First-principles data

formula & functional & energy per unit interface area [J m⁻²] \\
\hline
InAlAs2(001) covered by Hf3Si2 & DFT-r2SCAN & 0.37 \\
ZrGa2 on InP(001) & DFT-r2SCAN & 0.45 \\
β-Ga2O3(-201) covered by Cr & DFT-r2SCAN & 1.61 \\
GaN(10-10) covered by CoSi & DFT-r2SCAN & 1.92 \\
Si(100) covered by V3Si, with P segregation & DFT-r2SCAN & 0.86 \\
Ge(110) covered by Ti3Rh5 & DFT-r2SCAN & 0.49 \\
ZrW2 on Ge(110) & DFT-r2SCAN & -0.71 \\
4H-SiC(0001) covered by BaSi6 & DFT-r2SCAN & 1.11 \\